r²SCAN gives beryllium substituting for aluminum (Be_Al) (site 2 of 3) in Ga5Al3As8 [R3m] (1 in 9) (remark: doubtful) a substitutional energy of 1.30 eV.